Calculated properties

EAM (force field) predicts that Pt5Pd (Cmmm) (+4.5% shear strain between [001] and [100]) has a lowest optical phonon at the zone centre (negative if imaginary) of 81.93 cm⁻¹. PBEsol gives tetragonal Ti8Fe3Ni (No. 89) (on the lattice of Zr8Fe3Ni) a lowest optical phonon at the zone centre (negative if imaginary) of 59.42 cm⁻¹. LDA gives trigonal InGa3P2As2 (No. 156) (at 4 GPa) a lowest optical phonon at the zone centre (negative if imaginary) of 42.37 cm⁻¹. PET-OMat-S (machine-learned potential) predicts that hexagonal TiO (No. 189) (+4.5% biaxial strain in the (0001) plane, other dimensions held) has a lowest optical phonon at the zone centre (negative if imaginary) of 231.5 cm⁻¹.